DFT results

We ran r2SCAN on the (100) face of RhSrGe3 [I4mm] and found that its surface energy γ is 0.9 J m-2. When the (111) face of Ir2YLu [Fm-3m] is calculated with r2SCAN, the surface energy γ is 1.9 J m-2. We ran r2SCAN on the (10-17) face of Al2Sc2ZnO7 [R3m] (remark: may be polar) and found that its surface energy γ is 1.6 J m-2. We ran rev-vdW-DF2 on the (0001) face of HfK2I6 [P-3] and found that its surface energy γ is 0.1 J m-2. We ran r2SCAN on the (0001) face of Sn5Au4Rb [P63/mmc] and found that its surface energy γ is 0.4 J m-2. When the (10-14) face of ThScN2 [R-3m] is calculated with r2SCAN, the surface energy γ is 1.0 J m-2. We ran r²SCAN+rVV10 on the (103) face of NiLaSi [I41md] (without spin polarization) and found that its surface energy γ is 1.5 J m-2. We ran r²SCAN+rVV10 on the (11-28) face of BiBa3BO3 [P63/mmc] and found that its surface energy γ is 0.8 J m-2. When the (0001) face of Cu3CsO2 [P-3m1] is calculated with r²SCAN+rVV10, the surface energy γ is 0.4 J m-2. We ran PBE on the (0001) face of Au3La2CsSi3 [P-6m2] (same facet, different termination) and found that its surface energy γ is 0.5 J m-2. We ran r²SCAN+rVV10 on the (211) face of CsCl-type RhY and found that its surface energy γ is 1.7 J m-2. We ran PBE on the (021) face of Au5Ba4Cs [Cmcm] and found that its surface energy γ is 0.3 J m-2. We ran r²SCAN+rVV10 on the (10-12) surface of LaPdAs [P63/mmc] and found that its surface energy γ is 1.2 J m-2. We ran r2SCAN on the (0001) face of ordered Cs0.5Li1.5Pt3 [P-62m] (same facet, different termination) and found that its surface energy γ is 0.6 J m-2. When the (221) face of Pd3Sr [Pm-3m] is calculated with r2SCAN, the surface energy γ is 0.8 J m-2. When the (111) face of Rh2ScCa [Fm-3m] is calculated with r2SCAN, the surface energy γ is 1.5 J m-2. We ran r²SCAN+rVV10 on the (01-12) face of barium uranate [R-3m] and found that its surface energy γ is 0.6 J m-2. When the (010) face of Al2PtSr [Cmcm] is calculated with r2SCAN, the surface energy γ is 0.8 J m-2. We ran r2SCAN on the (102) face of AuMg2 [Pnma] and found that its surface energy γ is 0.9 J m-2. When the (311) face of rock-salt ZrSe is calculated with r2SCAN, the surface energy γ is 0.1 J m-2. When the (311) face of B1 cadmium selenide is calculated with r2SCAN, the surface energy γ is 0.4 J m-2. When the (12-32) face of rhombohedral lanthanum gallate is calculated with r2SCAN, the surface energy γ is 1.2 J m-2. We ran r2SCAN on the (20-25) face of Rh3La2Li [R-3m] and found that its surface energy γ is 1.1 J m-2. When the (101) face of CdPd2Ca2 [Immm] is calculated with r2SCAN, the surface energy γ is 0.9 J m-2.